a threefold-coordinated N with a dangling bond (bonded to three Ga) near Si₃N₄/GaN interfaces on polar GaN faces (0.8 Å into the GaN from interface 2, the N face, (000-1), of GaN against Si3N4, total charge +1, reaction: N-H + H on an anion → bare N + H2) was studied in hybrid DFT (HSE06) (remark: one path at one site in one model; a lower spin state wasn't relaxed; not checked against measurements), where its energy of the reaction's starting state measured from an isolated uncharged dangling bond, H₂ in vacuum and a hole at the GaN valence-band top equals -5.93 eV.